{"formula": "Mn2Co2Al7", "sg": "C2/m", "xc": "r2SCAN meta-GGA", "volume [Å³ per atom]": 13.6}
{"formula": "Cs3OI", "sg": "P63/mmc", "xc": "r2SCAN+rVV10", "volume [Å³ per atom]": 38.9}